DFT results

Formula	Case	Method	Remark	IR intensity per cell summed over both in-plane directions [km/mol]
(110)-oriented silicon with hydrogen surface termination outside the reaction site	band of the rock of CH3 bonded to Si (mixed with the rock of CH3 bonded to Ga; 2 modes per cell) at the reacting site after the step Ga(CH3)3(g) → Ga(CH3)2* + CH3* (at two bonded surface atoms (bare Si and bare Si)), simulation cell of 1.3 nm²	PBEsol	not checked against measurements; the product may have lower forms; rough, from few k-points	200